Computed values

According to GGA-PBEsol, CrPtO2 in C2/m, monoclinic (-2% biaxial strain parallel to (010)) has an energy relative to the unstrained cell of 13.35 meV/atom and a mean in-plane stress, positive in tension of -9.948 GPa.

At the GGA-PBE level, Zn6GaAl3O12 in Cm (-1% uniaxial strain along [001]) shows a mean electron effective mass of 0.25 electron masses.

According to r²SCAN, SnSi5C2 in Cm (+3% biaxial strain in the (001) plane) has a calculated band gap of 0.0 eV.

According to GGA-PBEsol, TaZrCN in P3m1, trigonal (uniaxially strained by +2.4% along [1-100], zero transverse strain) has a calculated band gap of 0.0 eV.

At the LAK level, CdIn in R-3m, rhombohedral (remark: doubtful: it includes the strain energy of another functional's geometry) shows a formation energy of 0.0 eV per atom.

At the SevenNet-l3i5 (machine-learned potential) level, Fe3PtNi8 in Pmmm, orthorhombic shows a formation energy of -0.1 eV per atom.

According to GGA-PBE, SrRuO3 in I4/mcm has a density of 6.347 g/cm³, a mean distance to the nearest neighbour of 2.113 Å, a lattice constant a of 5.555 Å, a lattice constant c of 8.026 Å and a mean distance from the Ru site to its 6 nearest neighbours of 2.001 Å. In the lab, SrRuO3 (orthorhombic, Pnma) shows a density of 6.484 g/cm³.

According to PBE+rVV10L, CdI2-type MgBr2 has a calculated smallest direct gap of 4.264 eV. In the lab, it shows a band gap of 8.2 eV.